Simulation summary

Cl solute at the fcc Ir Σ7 (321)[-111] STGB, substituting for Ir, 1.21 solute atoms per nm² by r2SCAN meta-GGA => shortest Cl–Ir interatomic distance 2.34 angstrom, Cl solute Bader net charge -0.33 e, segregation-induced normal expansion of the grain boundary, relative to the undecorated boundary 0.04 angstrom